a bilayer of H-WSTe (S-W-Te from the bottom) on WSe2 in AbA AcA stacking (sites lettered from the bottom, anions in capitals, strained to a common lattice) was studied in r2SCAN+rVV10 (remark: not checked against measurements), where its ΔE_tot w.r.t. AbA BaB stacking equals 73.54 meV per unit cell, its interlayer separation measured between the facing planes of atoms equals 3.747 angstrom and its electrostatic potential difference (vacuum above minus vacuum below) equals 1422.2 mV.
a bilayer of MoSSe (S-Mo-Se from the bottom) on WSe2 in AbA AcA stacking (registry given bottom first, anions in caps, strained to a shared lattice constant a) was studied in r2SCAN+rVV10 (remark: not checked against measurements), where its ΔE_tot w.r.t. AbA BaB stacking equals 72.73 meV per unit cell, its interlayer separation measured between the facing planes of atoms equals 3.746 angstrom and its electrostatic potential difference (vacuum above minus vacuum below) equals 666.9 mV.
Within r2SCAN+rVV10, a bilayer of H-WSTe (Te-W-S from the bottom) on MoSe2 with its upper layer shifted 5/6 of the cell's long diagonal from AbA AcA stacking (sites lettered from the bottom, anions in capitals, strained to a common lattice, AbA BaB is at 1/3) (remark: not checked against measurements) is found to have a ΔE_tot w.r.t. AbA BaB stacking of 56.36 meV per unit cell, an interlayer separation measured between the facing planes of atoms of 3.819 angstrom and an electrostatic potential difference (vacuum above minus vacuum below) of -1350.9 mV.
Within RPA@PBEsol on r2SCAN+rVV10 geometries, an antiparallel bilayer of H-MoTe2 midway between AbA BaB and AbA CbC stacking (registry given bottom first, anions in caps) (remark: not checked against measurements; sensitive to the layer spacing, which this method didn't relax) is found to have a ΔE_tot w.r.t. AbA BaB stacking of 35.99 meV per unit cell.
a bilayer of WSSe (Se-W-S from the bottom) on MoSSe (S-Mo-Se from the bottom) in AbA AcA stacking (registry given bottom first, anions in caps, strained to a shared lattice constant a) was studied in HSE06-D3(BJ) on r2SCAN+rVV10 geometries (remark: not checked against measurements; sensitive to the layer spacing, which this method didn't relax), where its ΔE_tot w.r.t. AbA BaB stacking equals 129.65 meV per unit cell.
Within r2SCAN+rVV10, a bilayer of MoSSe (S-Mo-Se from the bottom) on MoSSe (Se-Mo-S from the bottom) with its upper layer shifted 7/12 of the cell's long diagonal from AbA AcA stacking (sites lettered from the bottom, anions in capitals, AbA BaB is at 1/3) (remark: not checked against measurements) is found to have a ΔE_tot w.r.t. AbA BaB stacking of 15.45 meV per unit cell and an interlayer separation measured between the facing planes of atoms of 3.158 angstrom.
Within r2SCAN+rVV10, a bilayer of WSSe (Se-W-S from the bottom) on WSe2 with its upper layer shifted 1/6 of the cell's long diagonal from AbA AcA stacking (sites lettered from the bottom, anions in capitals, strained to a common lattice, AbA BaB is at 1/3) (remark: not checked against measurements) is found to have a ΔE_tot w.r.t. AbA BaB stacking of 45.02 meV per unit cell, an interlayer separation measured between the facing planes of atoms of 3.620 angstrom and an electrostatic potential difference (vacuum above minus vacuum below) of -700.7 mV.
Within HSE06-D3(BJ) on r2SCAN+rVV10 geometries, a bilayer of WSSe (S-W-Se from the bottom) on WSSe (Se-W-S from the bottom) midway between AbA BaB and AbA CbC stacking (registry given bottom first, anions in caps) (remark: not checked against measurements; sensitive to the layer spacing, which this method didn't relax) is found to have a ΔE_tot w.r.t. AbA BaB stacking of 30.18 meV per unit cell.